First-principles data

| crystal | symmetry | method | mean Bader charge (Co) [e] | mean Bader charge (V) [e] | mean Bader charge (Te) [e] |
|---|---|---|---|---|---|
| Co2 Te6 V1 | C2/m | r2SCAN+rVV10 | 0.12 | 1.13 | -0.23 |